DFT results

Cs₂MnSe₂ (space group Ibam, no. 72), neutral interstitial F (Fᵢ), 30-atom cell, from the pure elements by DFT (PBEsol) (remark: not the ground state) => E_form -2.96 eV
Sc₃RhAl₃Sn₂ (space group P6̄2m, no. 189), (101̄0) surface plane, 18.0 Å film by hybrid DFT (HSE06) => computed band gap 0.00 eV
Mg3HfCo8 (space group P3m1), neutral Mg vacancy (next to 12 Co and 4 Mg), 36-atom cell by DFT (r2SCAN) => average outward movement of the atoms coordinating the defect site -0.026 Å, maximum change in position of a host atom 0.231 Å
Ca₂Zn₃Al (space group P6₃/mmc, no. 194) by HSEsol => computed band gap 0.00 eV